Simulation summary

crystal; symmetry; case; functional; result
ZrSnTe4; Cmc2_1; -; r²SCAN+rVV10; "density 6.23 g/cm³; energy above competing phases 5 meV/atom; cohesive energy 3.89 eV/atom"
CaTa11Si24; C2; -; r2SCAN; "density 8.49 g/cm³; energy above competing phases 82 meV/atom; cohesive energy 5.98 eV/atom; states at Fermi level 0.24 per eV per atom"
Cu5Zn8; I-43m; -; r2SCAN; "density 8.37 g/cm³; energy above competing phases -13 meV/atom; cohesive energy 2.53 eV/atom; states at Fermi level 0.15 per eV per atom"
Al17As15S48; Cm; ISPIN = 1; optB86b-vdW; density 3.01 g/cm³